At the GGA-PBEsol level, Ca$_{2}$PbSnO$_{6}$ [P2$_{1}$/c] shows a lowest zone-center optical phonon frequency (negative if imaginary) of 61.00 cm-1. According to GGA-PBEsol, Ba$_{3}$As [R-3m] has a lowest zone-center optical phonon frequency (negative if imaginary) of 13.46 cm-1. At the GGA-PBEsol level, B5As3Sb2 [C2] shows a lowest zone-center optical phonon frequency (negative if imaginary) of 156.9 cm-1. At the PET-OMAD-S (machine-learned potential) level, Sr$_{3}$As$_{2}$ [Immm] shows a lowest zone-center optical phonon frequency (negative if imaginary) of 69.63 cm-1. According to PET-OMat-S (machine-learned potential), IrBiSb [P2$_{1}$/c] has a lowest zone-center optical phonon frequency (negative if imaginary) of 53.94 cm-1. At the GGA-PBEsol level, CaMgGa$_{2}$Al [I-4m2] shows a lowest zone-center optical phonon frequency (negative if imaginary) of 104.8 cm-1. At the PET-MAD-S 1.6 (machine-learned potential) level, BaZnAl$_{2}$ [R-3m] shows a lowest zone-center optical phonon frequency (negative if imaginary) of 58.50 cm-1. At the PET-OMat-S (machine-learned potential) level, TaNiGa [P-6m2] shows a lowest zone-center optical phonon frequency (negative if imaginary) of 101.3 cm-1.